At the HSE06 level, Li16Fe8AlB7O32 (C2) shows a volumetric mass density of 3.18 g/cc and a decomposition energy ΔEd (compound minus competing phases) of 42 meV atom⁻¹. At the r²SCAN+rVV10 level, Ge4SiS6 (Cc) shows a volumetric mass density of 3.27 g/cc, a decomposition energy ΔEd (compound minus competing phases) of 123 meV atom⁻¹ and an E_coh per atom of 3.88 eV per atom. At the PBEsol level, BaRh3Ge2 (Imma) shows a volumetric mass density of 9.22 g/cc, a decomposition energy ΔEd (compound minus competing phases) of -53 meV atom⁻¹ and a DOS at EF of 0.32 per eV per atom. At the r²SCAN level, Sc32O8N24H (Fmm2) (spin polarisation off) shows a volumetric mass density of 4.37 g/cc, an E_coh per atom of 6.58 eV per atom and a DOS at EF of 0.163 per eV per atom. According to r²SCAN+U, MgV2O5 (Cmcm) has a volumetric mass density of 3.39 g/cc. At the r²SCAN+rVV10 level, Y3AsTe2 (C2/m) shows a volumetric mass density of 6.01 g/cc, a decomposition energy ΔEd (compound minus competing phases) of 12 meV atom⁻¹, an E_coh per atom of 5.22 eV per atom and a DOS at EF of 0.40 per eV per atom. According to r²SCAN, Ba2AlGe2 (Immm) has a volumetric mass density of 4.93 g/cc, a decomposition energy ΔEd (compound minus competing phases) of 91 meV atom⁻¹, an E_coh per atom of 3.63 eV per atom and a DOS at EF of 0.52 per eV per atom. At the r²SCAN level, Li3V5O8 (R-3m) shows a volumetric mass density of 4.70 g/cc, a decomposition energy ΔEd (compound minus competing phases) of 11 meV atom⁻¹ and an E_coh per atom of 5.67 eV per atom. At the r²SCAN level, Sr4FeRh2O9 (P321) shows a volumetric mass density of 5.86 g/cc, a decomposition energy ΔEd (compound minus competing phases) of -9 meV atom⁻¹ and an E_coh per atom of 5.22 eV per atom. According to r²SCAN+rVV10, rutile zinc fluoride (P4_2/mnm) (spin polarisation off) has a volumetric mass density of 5.02 g/cc and an E_coh per atom of 3.77 eV per atom. Experimentally, ZnF2 (P42/mnm) has a cohesive energy of 3.63 eV per atom (heats of formation). Experimentally, ZnF2 (tetragonal, P42/mnm) has a density of 4.84 g/cm³. At the r²SCAN level, Pt2CuB (Cmcm) shows a volumetric mass density of 15.55 g/cc, a decomposition energy ΔEd (compound minus competing phases) of -13 meV atom⁻¹, an E_coh per atom of 5.62 eV per atom and a DOS at EF of 0.25 per eV per atom. At the r²SCAN level, RbWCl6 (C2/c) shows a volumetric mass density of 3.60 g/cc, a decomposition energy ΔEd (compound minus competing phases) of -11 meV atom⁻¹ and an E_coh per atom of 3.47 eV per atom.